First-principles data

formula; space group; method; result; expt.
CaMgRh4O8; F-43m; PBE; "D_calc 5.896 g/cm3; avg. NN distance rNN 2.066 Å; a-axis lattice constant 8.795 Å; average nearest-neighbor distance around Mg (CN = 4) 2.078 Å; average nearest-neighbor distance around Ca (CN = 4) 2.191 Å"; -
Pd₄V₃TiSi₄; #6; PBEsol; "D_calc 7.384 g/cm3; avg. NN distance rNN 2.424 Å; a-axis lattice constant 6.120 Å; unit-cell parameter b 3.735 Å; unit cell dimension c 7.267 Å; conventional unit-cell parameter β 90.27 °"; -
PbCaBa₂O; #123; PBEsol; "D_calc 6.111 g/cm3; avg. NN distance rNN 2.803 Å; a-axis lattice constant 5.476 Å; unit cell dimension c 4.874 Å; average nearest-neighbor distance around Ba (CN = 2) 2.738 Å; average nearest-neighbor distance around Ca (CN = 2) 2.437 Å"; -
Pd₃Co₂Fe; #8; PBEsol; "D_calc 10.63 g/cm3; avg. NN distance rNN 2.537 Å; a-axis lattice constant 9.517 Å; unit-cell parameter b 2.668 Å; unit cell dimension c 6.341 Å; conventional unit-cell parameter β 107.0 °"; -
Ga4PN2As; Pmm2; PBE; "D_calc 5.191 g/cm3; avg. NN distance rNN 2.144 Å; a-axis lattice constant 3.594 Å; unit-cell parameter b 7.218 Å; unit cell dimension c 5.090 Å; average nearest-neighbor distance around P (CN = 4) 2.313 Å"; -
KMgZn3AsO3; Amm2; PBE; "D_calc 4.069 g/cm3; avg. NN distance rNN 2.115 Å; a-axis lattice constant 4.252 Å; unit-cell parameter b 6.426 Å; unit cell dimension c 11.42 Å; average nearest-neighbor distance around Zn (CN = 2) 1.974 Å"; -
GaInPSb; #8; PBEsol; "D_calc 5.204 g/cm3; avg. NN distance rNN 2.494 Å; a-axis lattice constant 15.73 Å; unit-cell parameter b 4.212 Å; unit cell dimension c 7.322 Å; conventional unit-cell parameter β 117.5 °"; -
SnSi₅; #10; PBEsol; "D_calc 3.251 g/cm3; avg. NN distance rNN 2.391 Å; a-axis lattice constant 5.596 Å; unit-cell parameter b 3.963 Å; unit cell dimension c 11.94 Å; conventional unit-cell parameter β 90.20 °"; -
InGaAlAsSb2; Cm; PBE; "D_calc 4.912 g/cm3; avg. NN distance rNN 2.609 Å; a-axis lattice constant 16.23 Å; unit-cell parameter b 4.390 Å; unit cell dimension c 10.45 Å; conventional unit-cell parameter β 105.8 °"; -
BeAl2O4; P21/m; PBE; "D_calc 2.847 g/cm3; avg. NN distance rNN 1.717 Å; a-axis lattice constant 7.544 Å; unit-cell parameter b 2.958 Å; unit cell dimension c 7.581 Å; conventional unit-cell parameter β 118.9 °"; BeAl2O4 (orthorhombic, Pnma): density 3.76 g/cm³ (theoretical density)
ZnCd₃Te₂S₂; #35; PBEsol; "D_calc 5.418 g/cm3; avg. NN distance rNN 2.508 Å; a-axis lattice constant 8.514 Å; unit-cell parameter b 8.633 Å; unit cell dimension c 6.021 Å; average nearest-neighbor distance around Te (CN = 4) 2.731 Å"; -
Ga₄Sb₃As; #215; PBEsol; "D_calc 5.500 g/cm3; avg. NN distance rNN 2.559 Å; a-axis lattice constant 6.010 Å; average nearest-neighbor distance around Sb (CN = 4) 2.633 Å; average nearest-neighbor distance around As (CN = 4) 2.514 Å"; -